Calculated properties

r2SCAN, from the Fermi surface gives the platinum germanide PtGe2 (Fm-3m, no. 225) a directionally averaged Drude plasma energy of 6.27 eV. r2SCAN, from the Fermi surface predicts that Sc3Te2Se (R-3m, no. 166) has a directionally averaged Drude plasma energy of 2.85 eV. r2SCAN, from the Fermi surface gives the nickel silicide Ni5Si3 (Amm2, no. 38) a directionally averaged Drude plasma energy of 4.34 eV. r2SCAN+rVV10, from the Fermi surface predicts that the terbium osmium boride TbOs4B4 (P42/n, no. 86) has a directionally averaged Drude plasma energy of 2.04 eV. r2SCAN, from the Fermi surface predicts that Y3O2Cl (P63/mmc, no. 194) has a directionally averaged Drude plasma energy of 1.60 eV. r2SCAN, from the Fermi surface gives AlGe (Pmma) a directionally averaged Drude plasma energy of 5.27 eV. r2SCAN+rVV10, from the Fermi surface gives the barium bismuth mercury oxide Ba4Bi3HgO12 (R-3c, no. 167) a directionally averaged Drude plasma energy of 2.61 eV. r2SCAN, from the Fermi surface predicts that Ti2InN (P63/mmc) has a directionally averaged Drude plasma energy of 3.33 eV. r2SCAN+rVV10, from the Fermi surface gives the scandium selenide Sc3Se4 (C2/m, no. 12) a directionally averaged Drude plasma energy of 3.11 eV. r2SCAN+rVV10, from the Fermi surface gives Bi4BaRb2CsO12 (P4/mmm, no. 123) a directionally averaged Drude plasma energy of 2.86 eV. r2SCAN, from the Fermi surface gives the vanadium zinc carbide V2ZnC (P63/mmc, no. 194) a directionally averaged Drude plasma energy of 2.21 eV. r2SCAN, from the Fermi surface predicts that MAX-phase GaTi2N has a directionally averaged Drude plasma energy of 3.82 eV. r2SCAN+rVV10, from the Fermi surface gives ε-SnAg3 (Pmmn, no. 59) a directionally averaged Drude plasma energy of 6.56 eV. r2SCAN+rVV10, from the Fermi surface predicts that the bismuth scandium selenide BiScSe2 (R-3m, no. 166) has a directionally averaged Drude plasma energy of 4.09 eV. r2SCAN+rVV10, from the Fermi surface gives the Hg-Cd-Zn compound HgCdZn (I4mm, no. 107) a directionally averaged Drude plasma energy of 7.92 eV. r2SCAN, from the Fermi surface gives rock-salt LuS (Fm-3m) a directionally averaged Drude plasma energy of 7.37 eV.